DFT results

With optB88-vdW on rev-vdW-DF2 geometries, we obtain for an ordered monolayer of the thiol C6HF5S (R-SH → RS* + ½ H2, R = pentafluorophenyl) on clean Mo(110) (3.58 molecules per square nanometre, with 2 in the computational cell) (remark: this kind of calculation missed its lab check; such changes were mostly too negative; noisy by about 0.05 eV) a change in work function on coating of 0.27 eV.
With r2SCAN+rVV10 on rev-vdW-DF2 geometries, we obtain for an ordered monolayer of the phosphonic acid C6H7O3P (R-PO(OH)2 → RPO3* + H2, R = phenyl) on clean Ta(110) (5.21 molecules per square nanometre, with 2 in the computational cell) (remark: this kind of calculation missed its lab check; such changes were mostly too negative) a change in work function on coating of -3.19 eV.